Computed values

quaternary Heusler MnCoNiSn (F-43m) was studied in r2SCAN, where its shear modulus equals 78.2 GPa, its Young's modulus equals 201 GPa, its Poisson ratio equals 0.28, its density equals 8.79 g/cm³, its hydrostatic bulk modulus equals 154 GPa and its universal anisotropy index equals 0.90.